Computed values

wurtzite beryllium oxide, H–B defect pair (Hᵢ–B_Be), most stable configuration of each charge state | DD-r²SCAN (remark: not checked against measurements) | lowest principal value of the force dipole tensor at defect charge q = -2, Fermi level at the top of the valence band (positive when it dilates the crystal): 7.6 eV | middle principal elastic dipole moment at charge -2, Fermi level at VBM (sign convention: positive expands the crystal): 27.1 eV | largest principal value of the elastic dipole tensor in charge state -2 with the Fermi level at the VBM (positive for lattice expansion): 35.6 eV